DFT (PBEsol) run on MoSiC2 in P3m1, no. 156, C-site N (NC) (site 4 of 6), 1 in 24 finished: unit-cell parameter a = 3.081 Å, c-axis length = 16.67 Å, mean dopant–neighbour distance over the 4 closest atoms = 1.993 Å, atomic volume change ΔΩ/Ω0 = -0.391 %
DFT (PBE) run on InYN2 in P4/nmm, no. 129 finished: unit-cell parameter a = 3.443 Å, c-axis length = 9.417 Å